First-principles data

Q: What does DFT (PBEsol) give for Be2CuAlTe4 in I-42m (remark: without LO-TO splitting)?
A: The top optical phonon is 472 cm⁻¹.

Q: What does DFT (r2SCAN) give for Ga2B5As2Sb5 in R3m?
A: The density of states within about 0.4 eV of the Fermi level is 0.133 states/eV per atom.